{"formula": "(110)-oriented tetragonal Ti3MoGa2 surface", "sg": "P4/mmm, #123", "case": "9.0 Å thick layer", "xc": "HSE06", "computed E_gap [eV]": 0.0}
{"formula": "orthorhombic CrFCl2", "sg": "Immm, #71", "xc": "HSE06", "computed largest Eg near the Fermi energy [eV]": 3.771, "computed electronic gap between occupied and empty levels [eV]": 3.771, "max. atomic spin moment ms [μ_B]": 2.582}
{"formula": "(0001)-oriented hexagonal BaMg3 surface", "sg": "P63/mmc, #194", "case": "8.1 Å thick layer", "xc": "SCAN+rVV10", "workfunction [eV]": 2.7}
{"formula": "TaNbWSi6", "sg": "Fmm2", "case": "(110) surface, 8.0 Å film", "xc": "mBEEF", "DOS within ~0.2 eV of EF [states/eV per atom]": 0.390}
{"formula": "chalcopyrite CdSiAs2", "sg": "I-42d", "case": "Mn substituting for Si, 6.25% Mn", "xc": "PBEsol", "net μ_spin per cell [μ_B]": 3, "max. atomic spin moment ms [μ_B]": 2.968}
{"formula": "Ni3Te2Se4", "sg": "C2/m", "case": "(010) surface, 3.7 Å film", "xc": "HSE06", "remark": "doubtful: it includes the strain energy of another functional's geometry", "surface energy σ [J m-2]": 0.4}
{"formula": "SrHfO3", "sg": "Pnma", "case": "Mn substituting for Hf, 1 in 8", "xc": "WC", "remark": "doubtful: it includes the strain energy of another functional's geometry", "substitutional energy [eV]": 5.8}
{"formula": "KCuF3", "sg": "Pm-3m", "case": "neutral H interstitial, 40-atom cell", "xc": "rMS-RPBEl", "DOS within ~0.4 eV of EF [states/eV per atom]": 0.345}